Calculated properties

According to DFT (PBEsol), LaRuIn5 in P4/mmm has a heat of formation of -0.35 eV/atom.
According to BEEF-vdW, AgSc2AsSe2 in I-4m2 has a heat of formation of -0.96 eV/atom.
According to rSCAN, ScAgZnAl in F-43m has a heat of formation of -0.35 eV/atom.
According to DFT-LDA, delafossite ScCuO2 in R-3m has a heat of formation of -2.65 eV/atom.
According to DFT (PBEsol), Cr3Si-type Mo3Sn has a heat of formation of 0.01 eV/atom.
According to MACE-MPA-0 (machine-learned potential), AgMnSe2 in I-42d (remark: not the ground state) has a heat of formation of -0.28 eV/atom.
At the RPA@PBEsol level, RhNi3 in I4/mmm (remark: doubtful: it includes the strain energy of another functional's geometry) shows a heat of formation of 0.02 eV/atom.
According to DFT-LDA, Sc2ZrIn in P4/mmm has a heat of formation of -0.30 eV/atom.
According to r2SCAN meta-GGA, ordered RbSi0.5Ge0.5H3 in Pm has a heat of formation of -0.19 eV/atom.
According to DFT-LDA, W3Ir5 in Amm2 (remark: doubtful: it includes the strain energy of another functional's geometry) has a heat of formation of -0.34 eV/atom.
According to HSE06 hybrid DFT, MgNiP in P-6m2 (remark: doubtful: it includes the strain energy of another functional's geometry) has a heat of formation of -0.59 eV/atom.
At the r2SCAN meta-GGA level, InGa4BSb6 in P3m1 shows a heat of formation of -0.03 eV/atom.